Simulation summary

With HSE06, we obtain for a (110) film of ScPt2In (about 7 Å thick, with Cd for the outermost In) a density of states within about 0.2 eV of the Fermi level of 0.285 states/eV per atom. With GAM, we obtain for the neutral V(Tl) defect in TlGeI3 (Pnma) (40-atom cell, from the pure elements) (remark: doubtful: it includes the strain energy of another functional's geometry) a formation energy of 1.59 eV. With HSEsol, we obtain for the Ge5Si(100) surface (C2/m) (11.9 Å film, hydrogen-capped) an electron affinity of 3.17 eV. With AM05, we obtain for the Zr(Sc) defect (8-fold site) in Sc3PtNi2 (P4/mmm) (1 in 12) a density of states within about 0.4 eV of the Fermi level of 0.720 states/eV per atom. Calculations on the (001) surface of Ag3Te2 (P-421m) (15.4 Å film) with MS-B86bl yield a density of states within about 0.2 eV of the Fermi level of 0.687 states/eV per atom. Calculations on the Zr(Sc) defect (8-fold site) in Sc4Pt2PdAg (R-3m) (1 in 16) with r2SCAN yield a lattice constant a of 4.693 Å, a lattice constant c of 22.96 Å, a mean distance from the doped site to its 8 nearest neighbours of 2.851 Å and a change in volume per atom of 0.480 %. With PBEsol, we obtain for the Ti5Si(100) surface (Cmmm) (3.9 Å film) a work function of 3.85 eV. With PBEsol, we obtain for the Tl5BiSe4(010) surface (C2/m) (8.6 Å film) an ionization potential of 4.66 eV. Calculations on W substituting for Ta (15-fold site) in Ta4Cr3 (Cmmm) (1 in 16) with r2SCAN yield a density of states within about 0.4 eV of the Fermi level of 0.774 states/eV per atom. Calculations on the (010) surface of Ti2NbMo3 (Amm2) (4.4 Å film) with HSE06 (remark: doubtful: it includes the strain energy of another functional's geometry) yield a surface energy of 2.59 J/m2. Calculations on Rh6Mg4InGa (I4/mmm) with PBEsol yield a density of states within about 0.4 eV of the Fermi level of 0.482 states/eV per atom, a shear modulus (Hill average) of 73.81 GPa, a Young's modulus (Hill average) of 189.3 GPa, a highest zone-centre vibration of the computed cell of 325.7 cm⁻¹, an energy of mixing from Rh3Mg2In and Rh3Mg2Ga in the P4/mmm structure of 17.44 meV/atom and a Poisson's ratio (Hill average) of 0.282. Calculations on Cs3K3Te2SSe3 (R3) with LDA yield an electron effective mass of 0.34 m_e. Calculations on the neutral Zn(Pd) defect in PdZn3 (I4/mmm) (36-atom cell, Zn-rich) with PBEsol yield a formation energy of 0.03 eV. Calculations on Cs3RbNa2As2 (P3m1) with PBEsol yield a volume of 37.8 Å³/atom. Calculations on the (100) surface of V5Mo (Cmmm) (8.5 Å film) with r²SCAN-L yield a work function of 4.69 eV. Calculations on the Ta(Ni) defect in 2H-BaNiO3 (P63/mmc) (1 in 6) with EV93 yield a net spin moment of the cell of 0.999 μB and a largest spin moment on one atom of 0.348 μB.